DFT results

The (100) surface plane of ThPt<sub>2</sub>B<sub>2</sub>C in #139 (5.7 Å thick layer) was studied in r²SCAN, where its surface energy equals 2.1 J/m2.
Within HSE12, an atomically thin sheet of cadmium iodide is found to have a calculated widest gap near the Fermi level of 3.799 eV and a calculated gap between filled and empty levels of 3.799 eV.
ScNiNO in Pmmm was studied in DFT-LDA, where its density of states within about 0.4 eV of the Fermi level equals 0.479 states/eV per atom and its largest spin moment on one atom equals 0.958 μB.
Within DFT-LDA, the (010) surface plane of Cd<sub>2</sub>SSe in #59 (11.0 Å thick layer) (remark: doubtful) is found to have a work function of 5.4 eV.
YPd<sub>3</sub>Au<sub>4</sub> in #139 was studied in GGA-PBEsol (remark: without LO-TO splitting), where its highest zone-center phonon equals 191 cm-1.
Magnesium replacing aluminum (MgAl) in manganese aluminum in #221 (1-in-16 replacement) was studied in r²SCAN, where its lattice constant a equals 3.045 Å, its mean distance from the doped site to its 8 nearest neighbours equals 2.678 Å and its change in volume per atom equals 1.354 %.
La<sub>2</sub>TaNbO<sub>8</sub> in #8 was studied in HSE, where its formation energy equals -3.4 eV/atom.
Within r²SCAN, antimony replacing tellurium (SbTe) (site 1 of 3) in NbW<sub>3</sub>S<sub>5</sub>Te<sub>3</sub> in #156 (1-in-12 replacement) is found to have a density of states within about 0.4 eV of the Fermi level of 0.371 states/eV per atom.
A neutral Ti vacancy (site 2 of 3) in Ti3Ta2Al2C3 in R3m (40-atom cell) was studied in r²SCAN, where its density of states within about 0.4 eV of the Fermi level equals 0.335 states/eV per atom.
Pt7SnSb2 in I4/mmm was studied in GGA-PBEsol, where its volume equals 18 Å³/atom.
Within GGA-PBEsol, a neutral tungsten antisite on the niobium site (WNb) (site 2 of 2) in Zr<sub>2</sub>Nb<sub>2</sub>WC<sub>5</sub> in #8 (calculated in a cell of 30 atoms) is found to have a density of states within about 0.4 eV of the Fermi level of 0.316 states/eV per atom.
An atomically thin sheet of Ag<sub>2</sub>HfCl<sub>6</sub> in #162 (N = 4 layers) was studied in HSE06+D3, where its mean distance to the nearest neighbour equals 2.520 Å, its height between the outermost atoms equals 20.93 Å and its mean spacing of the layers equals 6.006 Å.
Within GGA-PBEsol, BaRh<sub>4</sub>SO<sub>7</sub> in #8 (pair in the close arrangement) is found to have a calculated widest gap near the Fermi level of 0.279 eV and a calculated gap between filled and empty levels of 0.000 eV.
Within r²SCAN, the (11-20) surface plane of In<sub>2</sub>CuAu<sub>3</sub>Sn<sub>3</sub> in #156 (4.6 Å thick layer) is found to have a work function of 4.4 eV.
Within PET-OMat-S (machine-learned potential), CrMn2Al in P4/mmm is found to have a volume of 12 Å³/atom.
Hf<sub>2</sub>Al<sub>5</sub>Ga in #21 was studied in HSEsol, where its density of states within about 0.4 eV of the Fermi level equals 0.258 states/eV per atom.
NiAu<sub>4</sub>Cu<sub>5</sub> in #123 was studied in HSE (remark: doubtful: it includes the strain energy of another functional's geometry), where its formation energy equals 0.0 eV/atom.
PdPt<sub>2</sub>NiS<sub>8</sub> in #12 was studied in PBEsol+DMFT, where its largest lasting moment of a d shell in the paramagnet equals 0.053 μB and its largest instantaneous moment of a d shell equals 1.105 μB.
YZnPS in #166 was studied in rVV10, where its bulk modulus equals 45 GPa.
The (11-20) surface plane of SrSnTeO<sub>6</sub> in #149 (8.0 Å thick layer) was studied in GGA-PBEsol, where its ionization potential equals 6.8 eV.
Within GGA-PBEsol, manganese replacing niobium (MnNb) in fergusonite lutetium niobate in #15 (x_Mn = 25%) is found to have a calculated widest gap near the Fermi level of 0.958 eV and a calculated gap between filled and empty levels of 0.958 eV.
The (11-20) surface plane of SrZn<sub>3</sub> in #166 (8.6 Å thick layer) was studied in r²SCAN, where its calculated band gap equals 0.0 eV.
Within GGA-PBEsol, a neutral selenium antisite on the tellurium site (SeTe) (site 1 of 3) in Pb<sub>6</sub>SSe<sub>2</sub>Te<sub>3</sub> in #156 (36-atom host supercell, chemical potentials taken from the elemental phases) is found to have a formation energy of -0.3 eV.
Within r²SCAN+D3(BJ), a sheet of ThNI in P4/nmm (3 layers) is found to have an ionization potential of 6.2 eV.
Within r²SCAN+rVV10+SOC, gallium replacing indium (GaIn) (12-fold site) in CaZnIn<sub>5</sub> in #123 (1-in-20 replacement) (remark: doubtful: it includes the strain energy of another functional's geometry) is found to have a substitution energy of 0.3 eV.
Pt<sub>2</sub>OCl<sub>2</sub> in #141 was studied in HSE, where its hole mass (harmonic mean over directions) equals 1.498 m_e.
A (10-10) film of LaRhGa (about 12 Å thick (on the ordered crystal's own axes), with Zr for the outermost La) was studied in rev-vdW-DF2, where its density of states within about 0.2 eV of the Fermi level equals 0.669 states/eV per atom.
The (101) surface plane of NbCrN in #129 (8.3 Å thick layer) was studied in GGA-PBEsol, where its density of states within about 0.2 eV of the Fermi level equals 0.795 states/eV per atom.
Iodine replacing selenium (ISe) in Cu<sub>3</sub>SbSe<sub>4</sub> in #215 (1-in-16 replacement) was studied in HSE, where its density of states within about 0.4 eV of the Fermi level equals 0.176 states/eV per atom.
A neutral zinc antisite on the magnesium site (ZnMg) (site 3 of 3) in Mg<sub>3</sub>Cd<sub>2</sub>Zn<sub>3</sub>O<sub>8</sub> in #156 (48-atom host supercell, chemical potentials taken from the elemental phases) was studied in GGA-PBEsol, where its formation energy equals 2.4 eV.
Within SCAN+rVV10, AtBr<sub>3</sub> in #36 is found to have a volume of 35 Å³/atom.
Within vdW-DF2, Sc2Hf3NbN6 in C2/m is found to have a density of states within about 0.4 eV of the Fermi level of 0.266 states/eV per atom.